DFT results

Ag2NiO2 (C2/m) | r2SCAN | real part of the dielectric function at 633 nm 3.4 | imaginary relative permittivity (2nk) at 633 nm 8.5
C14H15NO3 (P21) | r2SCAN+rVV10 | C46 1.2 GPa
YMg2Au3 (P-3m1) | r2SCAN | density of states at the Fermi energy including spin-orbit interaction 0.41 per eV per atom
MnCo3N (Pm-3m) | r2SCAN | principal component of the electric field gradient at the manganese site 0.00 ×10²¹ V/m² | principal component of the electric field gradient at the cobalt site 0.62 ×10²¹ V/m² | EFG asymmetry parameter η at the Co site 0.00 | modulus of the cobalt nuclear quadrupole coupling e²Qq/h 6.25 MHz | position of the highest-frequency peak in the cobalt NQR spectrum 1.34 MHz | principal component of the electric field gradient at the nitrogen site 0.00 ×10²¹ V/m²
Mg3Cr2O8 (C2221) | r2SCAN + spin-orbit coupling | chromium orbital moment m_orb for S ∥ c -0.013 Bohr magnetons | Cr orbital moment for magnetization along the b axis -0.016 Bohr magnetons
La3Tl5 (Cmcm) | r2SCAN | spectral reflectance R(λ) at 450 nm 51 % | spectral reflectance R(λ) at 550 nm 55 % | spectral reflectance R(λ) at 633 nm 57 % | spectral reflectance R(λ) at 650 nm 57 %
Sc4Mg5Zr (P4/mmm) | r2SCAN | ε2 at 0.5 eV excluding the intraband (Drude) term 49 | ε2 at 0.75 eV excluding the intraband (Drude) term 25 | ε2 at 1 eV excluding the intraband (Drude) term 20 | ε2 at 1.25 eV excluding the intraband (Drude) term 21 | ε2 at 1.5 eV excluding the intraband (Drude) term 23 | ε2 at 2 eV excluding the intraband (Drude) term 21
KRhTeO6 (P312) | r2SCAN | unsigned on-site spin magnetic moment (Rh, w/ SOC) 0.86 Bohr magnetons